DFT results

Calculations on Hf2(CN2)N2 (P-3m1) with HSE yield a computed Eg (direct) of 3.90 eV.
Calculations on alpha-BaZn2As2 (Pnma) with r²SCAN yield a r2SCAN-calculated ε_inf of 12.48.
Calculations on LiV4O5F7 (P1) with r2SCAN+U yield a density of 3.63 g/cm3 and a formation energy with respect to competing phases of 33 meV atom⁻¹.
Calculations on the (111) surface of Co2NbGa (Fm-3m) with r²SCAN yield a WF of 4.75 eV.
With r2SCAN+rVV10, we obtain for Ti2AsTe2 (R-3m) a shear modulus of 28 GPa and an E-modulus of 69 GPa.
Calculations on Li4TaO4 (I4/m) with r²SCAN yield a bulk elastic modulus of 83 GPa.
With r2SCAN+DMFT at 600 K with a fixed double counting, we obtain for Ti2MnFe3 intermetallic (P6_3/mmc) a magnetic-ion character at the poorer band edge in DMFT, set to 0 if gapless or if a wide band determines the gap of 0.00 %.
With r²SCAN, we obtain for Ti2ZnGa3 (Cmmm) an average volume per atom of 15.2 Å³ per atom.